Calculated properties

Formula & Symmetry & Case & Functional & Remark & Result \\
\hline
tetragonal SrTiO3 & No. 140 & Ti-site Cd, total magnetic moment 1 μB for q = +1 and 0 μB for q = 0, metastable configuration at q = 0 & HISS + one-dimensional multiphonon theory with HSE06 coupling & depends on the cell's size; may include a distortion of the host itself; from an extrapolated curve; such values missed their lab check badly, and real capture can be far faster & direct multiphonon capture cross-section at 300 K (hole capture at charge 0) 3.8e-16 cm² \\
β-Ga2O3 & No. 12 & Ga-site Li complexed with a vacant O site, Ga site with 4 O neighbours at a mean 1.84 Å and O site with 3 Ga neighbours at a mean 1.91 Å, magnetic moment 2 μ_B at q = +2 and 1 μ_B at q = +1 & HSE06 + one-dimensional multiphonon theory & the carrier changes its orbital on the way; the host also self-traps holes; from an extrapolated curve; the repulsion is overstated; such values missed their lab check badly, and real capture can be far faster & direct multiphonon capture cross-section at 300 K (hole capture at charge +1) 7.4e-21 cm²; direct multiphonon capture cross-section at 150 K (hole capture at charge +1) 1.4e-22 cm²; direct multiphonon capture cross-section at 450 K (hole capture at charge +1) 5e-20 cm²; direct multiphonon capture coefficient at 300 K (hole capture at charge +1) 4.5e-14 cm³/s; activation energy of the capture cross-section near 300 K (hole capture at charge +1) 0.13 eV \\
MgO & No. 225 & Mg-site Ge, net spin moment: 1 μB for charge +1, 0 μB for charge 0 & r2SCAN + one-dimensional multiphonon theory with HSE06 coupling & one charge is never the lowest (negative U); other routes probably dominate; such values missed their lab check badly, and real capture can be far faster & direct multiphonon capture cross-section at 300 K (hole capture at charge 0) 4.2e-22 cm² \\
diamond (C) & - & substitutional S complexed with H in an interstitial position, net spin moment: 0 μB for charge +1, 1 μB for charge 0 & HISS + one-dimensional multiphonon theory with HSE06 coupling & from an extrapolated curve; other routes probably dominate; such values missed their lab check badly, and real capture can be far faster & direct multiphonon capture cross-section at 300 K (electron capture at charge +1) 1.1e-18 cm² \\